{"compound": "an O vacancy with added N near the interface of amorphous HfO2 on amorphous In2O3", "system": "5.4 Å into the amorphous HfO2 from interface 1", "method": "r2SCAN meta-GGA", "remark": "one site in one model; the defect moves or rebonds away from this site; includes a wider rearrangement of the stack; an unsure charge correction; the same calculation in HSE06 missed its lab check", "Et − Ev (+4/+1), a-In2O3 [eV]": 0.77}